DFT results

| Crystal | Symmetry | Method | Formation energy per atom [eV per atom] |
|---|---|---|---|
| Zr<sub>2</sub>Hf<sub>2</sub>CN<sub>3</sub> | Cmmm | PET-OMAD-S (machine-learned potential) | -1.8 |
| BiLiCl<sub>2</sub>Br<sub>2</sub> | Cmmm | PBE+D3(BJ) | -1.3 |
| ordered Al<sub>0.25</sub>In<sub>0.75</sub>As | P-43m | PBE | -0.3 |
| MoNbN<sub>2</sub> | P3m1 | PBE | -0.7 |